Simulation summary

Crystal, Space group, Functional, Volume [Å³/atom]
La2MgAg3Zn4, "P-4m2, no. 115", r²SCAN, 21.3
SrIn2SnO6, "R-3, no. 148", r²SCAN, 15.6
MoNi7, "P-6m2, no. 187", r²SCAN, 11.0
Rb2LiTiBr6, "C2/m, no. 12", r²SCAN+U+rVV10, 29.7
MgNiRhZn, F-43m, r²SCAN, 13.2
Zr2Ni3As3, Pnma, r²SCAN, 15.4
TlCuIrBr6, "C2, no. 5", r²SCAN+rVV10, 29.5
YTiS3, "Pnma, no. 62", r²SCAN, 19.8
Mg2NbPd3, "P4/mmm, no. 123", r²SCAN, 15.8
Rb2Sc2HfTe6, "C2/m, no. 12", r²SCAN+rVV10, 35.5
Rb3Bi3US8, "R-3m, no. 166", r²SCAN+rVV10, 30.0
YInS3, "Ama2, no. 40", r²SCAN+rVV10, 27.1